DFT results

According to r2SCAN ΔSCF on r2SCAN+rVV10 geometries, a surface Mo atom (bonded to 10 Mo, and to Zn of the adsorbate; level with the adsorbate-free surface's top heavy atom; one of 3 alike) beside intact adsorbed ZnEt2 on adsorbate-free Mo(110) (adsorbed at a surface density of 0.89 × 10¹⁴ per cm²) (remark: its lab check passed, but had no case like this; at best metastable, as a reacted form is lower) has an EB(Mo 3d5/2) (EF = 0, calibrated to one experimental line) of 227.70 eV, a Mo 3d5/2 binding energy shift relative to the substrate peak of -0.20 eV, an initial-state contribution to the Mo 3d5/2 core-level shift relative to the substrate peak of -0.08 eV and a final-state term of ΔEB(Mo 3d5/2) relative to the substrate peak of -0.12 eV.